First-principles data

We ran r2SCAN on Ca2LaAu2 (space group P4/mbm) and found that its absorption cross section per unit volume of a small sphere in water from 400 to 700 nm is 35 μm²/μm³ and its absorption cross section per unit volume of a small sphere in water from 700 to 1350 nm is 5.8 μm²/μm³.
We ran r2SCAN on the Hf-Ni compound Hf3Ni (space group Cmcm) and found that its absorption cross section per unit volume of a small sphere in water from 400 to 700 nm is 14 μm²/μm³ and its absorption cross section per unit volume of a small sphere in water from 700 to 1350 nm is 4.3 μm²/μm³.
We ran r2SCAN on the zirconium molybdenum sulfide Zr9Mo4S (space group P6_3/mmc) and found that its absorption cross section per unit volume of a small sphere in water from 400 to 700 nm is 12 μm²/μm³ and its absorption cross section per unit volume of a small sphere in water from 700 to 1350 nm is 4.0 μm²/μm³.
When the magnesium nickel phosphide MgNi4P2 (space group R-3m) is calculated with r2SCAN, the absorption cross section per unit volume of a small sphere in water from 400 to 700 nm is 20 μm²/μm³ and the absorption cross section per unit volume of a small sphere in water from 700 to 1350 nm is 8.0 μm²/μm³.
We ran r2SCAN on the Ca-Ni-Cu-Sn compound Ca2NiCuSn4 (space group Amm2) and found that its absorption cross section per unit volume of a small sphere in water from 400 to 700 nm is 15 μm²/μm³ and its absorption cross section per unit volume of a small sphere in water from 700 to 1350 nm is 7.8 μm²/μm³.
We ran r2SCAN on AlB2-type BaGa2 and found that its absorption cross section per unit volume of a small sphere in water from 400 to 700 nm is 15 μm²/μm³ and its absorption cross section per unit volume of a small sphere in water from 700 to 1350 nm is 5.9 μm²/μm³.
When the platinum gold boride Pt8AuB5 (space group C2/m) is calculated with r2SCAN, the absorption cross section per unit volume of a small sphere in water from 400 to 700 nm is 14 μm²/μm³ and the absorption cross section per unit volume of a small sphere in water from 700 to 1350 nm is 5.3 μm²/μm³.
We ran r2SCAN on the Mg-Pt-Au compound Mg5PtAu4 (space group P4/mmm) and found that its absorption cross section per unit volume of a small sphere in water from 400 to 700 nm is 11 μm²/μm³ and its absorption cross section per unit volume of a small sphere in water from 700 to 1350 nm is 2.1 μm²/μm³.
We ran r2SCAN on the Ba-Au-Zn compound Ba2AuZn (space group Amm2) and found that its absorption cross section per unit volume of a small sphere in water from 400 to 700 nm is 42 μm²/μm³ and its absorption cross section per unit volume of a small sphere in water from 700 to 1350 nm is 6.2 μm²/μm³.
We ran r2SCAN on the zirconium nitride Zr6N (space group P-31m) and found that its absorption cross section per unit volume of a small sphere in water from 400 to 700 nm is 15 μm²/μm³ and its absorption cross section per unit volume of a small sphere in water from 700 to 1350 nm is 4.1 μm²/μm³.
We ran r2SCAN on the Y-Pt-Al compound YPt2Al2 (space group I4/mmm) and found that its absorption cross section per unit volume of a small sphere in water from 400 to 700 nm is 30 μm²/μm³ and its absorption cross section per unit volume of a small sphere in water from 700 to 1350 nm is 3.7 μm²/μm³.
We ran r2SCAN on the La-Pd-Cu-Au compound LaPdCuAu (space group R3m) and found that its absorption cross section per unit volume of a small sphere in water from 400 to 700 nm is 19 μm²/μm³ and its absorption cross section per unit volume of a small sphere in water from 700 to 1350 nm is 5.6 μm²/μm³.